perovskite compound LaAlO$_3$, (001) film at +2% biaxial strain, space group Imma, pseudocubic axes a ≤ b, single domain at 0 K and fixed strain / r2SCAN+rVV10 with PBEsol's Born charges and ε∞ (remark: not checked against measurements) / isotropic average of the static dielectric tensor: 29.2 / static k value in the film thickness direction: 24.0 / ε$_a$(0): 31.8 / static permittivity ε$_b$: 31.8 / ε$_c$(0): 24.0
monoclinic (P21/c) HfO2 with Sm on 12.5% of the cation sites and compensating vacancies on 3.12% of the O sites, stress-free, one quasi-random Hf28Sm4O62 cell / DFT-LDA / tr(ε^S)/3 (static, relative): 17.5 / lowest principal clamped static permittivity ε^S: 15.0 / intermediate principal static dielectric constant at constant strain: 18.0 / highest principal static k value at fixed strain: 19.5
P21/c HfO$_2$ with 3.12% of the cations replaced by Y and 3.12% by Ta, zero stress, one Hf$_{30}$YTaO$_{64}$ special quasirandom structure (SQS) / r2SCAN+rVV10 / tr(ε^S)/3 (static, relative): 17.6 / lowest principal clamped static permittivity ε^S: 14.3 / intermediate principal static dielectric constant at constant strain: 18.3 / highest principal static k value at fixed strain: 20.0
Sn-doped monoclinic ZrO$_2$ (P21/c) with 37.5% of cation sites substituted, zero stress, one Zr$_{20}$Sn$_{12}$O$_{64}$ special quasirandom structure (SQS) / DFT-LDA (remark: the monoclinic phase is strongly distorted) / tr(ε^S)/3 (static, relative): 20.2 / lowest principal clamped static permittivity ε^S: 15.2 / intermediate principal static dielectric constant at constant strain: 19.7 / highest principal static k value at fixed strain: 25.7
polar orthorhombic (Pca21) ZrO2 with Zn on 3.12% of the cation sites and compensating vacancies on 1.56% of the O sites, (001) film at 0% biaxial strain, one quasi-random Zr31ZnO63 cell / DFT (PBEsol) (remark: not checked against measurements) / tr(ε^S)/3 (static, relative): 26.4 / out-of-plane static dielectric constant at fixed strain: 28.5 / direction-averaged optical permittivity: 5.46 / long-axis (a) static dielectric constant, strain-clamped: 22.3 / strain-clamped static dielectric constant ε$_{bb}$: 28.3 / static dielectric tensor component ε$_{33}$ at fixed strain, with 3 along the polar axis c: 28.5
rutile TiO$_2$ supercell (8 formula units) with 1 Nd and 1 Ta substituting for Ti atoms, lowest in energy of the configurations sampled, zero-stress P1 structure, undistorted rutile axes a ≤ b, monodomain at 0 K with strain held fixed / DFT-LDA (remark: the same calculation in r2SCAN+rVV10 missed its lab check; functionals give different forms of the rutile cell; a very soft mode makes the permittivity uncertain along one axis; functionals disagree over twofold along one direction; the cell is polar, so this may be a frozen ferroelectric's response; undoped rutile TiO2 comes out much too soft) / isotropic average of the static dielectric tensor: 102 / ε$_a$(0): 83.8 / static permittivity ε$_b$: 107 / ε$_c$(0): 115
polar orthorhombic (Pca21) ZrO$_2$ with Al on 18.8% of the cation sites and compensating vacancies on 4.69% of the O sites, zero stress, one Zr$_{26}$Al$_6$O$_{61}$ special quasirandom structure (SQS) / DFT (PBEsol) (remark: the polar phase is strongly distorted) / tr(ε^S)/3 (static, relative): 28.4 / long-axis (a) static dielectric constant, strain-clamped: 21.3 / strain-clamped static dielectric constant ε$_{bb}$: 28.5 / static dielectric tensor component ε$_{33}$ at fixed strain, with 3 along the polar axis c: 35.5
polar orthorhombic (Pca21) Hf0.5Zr0.5O2 with Ti on 12.5% of the cation sites, (001) film at +2% biaxial strain, one quasi-random Hf14Zr14Ti4O64 cell / DFT (PBEsol) (remark: not checked against measurements) / tr(ε^S)/3 (static, relative): 36.2 / out-of-plane static dielectric constant at fixed strain: 37.9 / direction-averaged optical permittivity: 5.55 / long-axis (a) static dielectric constant, strain-clamped: 26.6 / strain-clamped static dielectric constant ε$_{bb}$: 44.1 / static dielectric tensor component ε$_{33}$ at fixed strain, with 3 along the polar axis c: 37.9
t-phase ZrO$_2$ (P42/nmc) with 6.25% Lu (cation-site basis) and 1.56% compensating O vacancies (O-site basis), epitaxially strained to the (001) plane of the polar phase at -2% biaxial strain, in its own lowest-energy orientation, single Zr$_{30}$Lu$_2$O$_{63}$ SQS / DFT-LDA (remark: the same calculation in r2SCAN+rVV10 missed its lab check) / tr(ε^S)/3 (static, relative): 32.6 / clamped out-of-plane static dielectric constant with the c axis lying in the film plane: 39.0 / lowest principal clamped static permittivity ε^S: 22.3 / intermediate principal static dielectric constant at constant strain: 35.7 / highest principal static k value at fixed strain: 39.7
Pca2_1 ZrO$_2$:(Al,Ti) with 12.5% Al and 6.25% Ti on the cation sublattice and 3.12% charge-compensating V_O on the O sublattice, zero stress, one Zr$_{26}$Al$_4$Ti$_2$O$_{62}$ special quasirandom structure (SQS) / r2SCAN meta-GGA / tr(ε^S)/3 (static, relative): 25.5 / long-axis (a) static dielectric constant, strain-clamped: 20.9 / strain-clamped static dielectric constant ε$_{bb}$: 27.0 / static dielectric tensor component ε$_{33}$ at fixed strain, with 3 along the polar axis c: 28.5
polar orthorhombic (Pca21) HfO2 with Sr on 3.12% of the cation sites and compensating vacancies on 1.56% of the O sites, (111) film at +2% biaxial strain, one quasi-random Hf31SrO63 cell / DFT-LDA (remark: not checked against measurements) / tr(ε^S)/3 (static, relative): 23.2 / out-of-plane static dielectric constant at fixed strain: 22.1 / direction-averaged optical permittivity: 5.09 / long-axis (a) static dielectric constant, strain-clamped: 20.6 / strain-clamped static dielectric constant ε$_{bb}$: 25.1 / static dielectric tensor component ε$_{33}$ at fixed strain, with 3 along the polar axis c: 24.1
a (001) superlattice of rock-salt MgO and CaO, 1 and 1 cation planes in turn, stress-free, space group P4/mmm, pseudocubic axes a ≤ b, single domain at 0 K and fixed strain / r2SCAN+rVV10 with PBEsol's Born charges and ε∞ (remark: not checked against measurements; r2SCAN+rVV10 misses the rise in permittivity seen in real (Be,Mg)O films) / isotropic average of the static dielectric tensor: 41.6 / total (electronic + ionic) out-of-plane dielectric constant: 51.3 / ε$_a$(0): 36.8 / static permittivity ε$_b$: 36.8 / ε$_c$(0): 51.3
Si-doped monoclinic HfO$_2$ (P21/c) with 6.25% of cation sites substituted, epitaxially strained to the (111) plane of the polar phase at -1% biaxial strain, in its own lowest-energy orientation, single Hf$_{30}$Si$_2$O$_{64}$ SQS / r2SCAN+rVV10 (remark: not checked against measurements; the monoclinic phase is strongly distorted) / tr(ε^S)/3 (static, relative): 21.9 / static relative permittivity perpendicular to the film, strain fixed, long axis ~55° and twofold axis ~55° from the normal, normal in its acute angle: 19.4 / direction-averaged optical permittivity: 4.49 / lowest principal clamped static permittivity ε^S: 15.1 / intermediate principal static dielectric constant at constant strain: 21.4 / highest principal static k value at fixed strain: 29.2
anatase TiO2 with 6 Sn for Ti in 8 formula units, one quasi-random cell, stress-free, space group C2/m, the ideal anatase cell's axes a ≤ b, single domain at 0 K and fixed strain / DFT (PBEsol) (remark: the same calculation in r2SCAN+rVV10 missed its lab check) / isotropic average of the static dielectric tensor: 13.8 / ε$_a$(0): 14.7 / static permittivity ε$_b$: 15.5 / ε$_c$(0): 11.3
C-doped t-HfO$_2$ (P42/nmc, 3.12% C on cation sites), zero stress, one Hf$_{31}$CO$_{64}$ special quasirandom structure (SQS) / r2SCAN+rVV10 (remark: this method missed its lab check; the tetragonal cell is distorted, and is tetragonal only on average) / tr(ε^S)/3 (static, relative): 28.5 / lowest principal clamped static permittivity ε^S: 19.0 / intermediate principal static dielectric constant at constant strain: 30.9 / highest principal static k value at fixed strain: 35.5
Ruddlesden-Popper phase Sr$_4$Ti$_3$O$_{10}$, (001) film at +2% biaxial strain, space group Aea2, the ideal Ruddlesden-Popper cell's axes a ≤ b, single domain at 0 K and fixed strain / r2SCAN+rVV10 with PBEsol's Born charges and ε∞ (remark: this method missed its lab check; the cell is polar, so this may be a frozen ferroelectric's response) / isotropic average of the static dielectric tensor: 72.1 / static k value in the film thickness direction: 29.3 / ε$_a$(0): 93.5 / static permittivity ε$_b$: 93.5 / ε$_c$(0): 29.3